Calculated properties

compound  case  method  remark  vertical level above valence band of amorphous In3GaZn2O8 (charge 0 to -1) [eV]  relaxation energy after the vertical transition (charge 0 to -1) [eV]  vertical level above valence band of amorphous In3GaZn2O8 (charge -1 to 0) [eV]  relaxation energy after the vertical transition (charge -1 to 0) [eV]  mass-weighted displacement ΔQ between the charge states (0/-1) [amu^½ Å]
Zn on Al's site near the interface of amorphous Al2O3 on amorphous In3GaZn2O8  1.3 Å into the amorphous Al2O3 from interface 1, at a site bonded to 4 O  HSE06  one site in one model; a metastable level; the glass itself may hold the carrier; this method missed its lab check; includes rebonding  2.22  1.31  0.15  0.76  4.9